Calculated properties

* bare Co(0001), reaction Ru(cymene)(chd) → Ru(cymene)* + chd* (Ru(cymene)(chd) = (1,3-cyclohexadiene)(p-cymene)ruthenium), 1.47 nm² cell: RPBE//r2SCAN+rVV10 (remark: not checked against measurements) ΔE$_{rxn}$ (separated reactants → adsorbed products, surface annealed) 0.07 eV
* hydroxyl-covered ($\bar{1}$11) face of monoclinic-phase HfO$_{2}$ with 2.3 singly coordinated and 2.3 bridging OH species per nm², reaction MoO2Cl2 → MoO2Cl* + Cl* at a full inhibitor layer of butanethiol (bound by BuSH + OH* → C4H9S* + H2O; 3.8 per nm²), simulation cell cross-section 1.31 nm²: rev-vdW-DF2//r2SCAN+rVV10 (remark: not checked against measurements; in the adsorbed product the ligand only bridges to the surface) E(adsorbed products) − E(separated reactants) -1.07 eV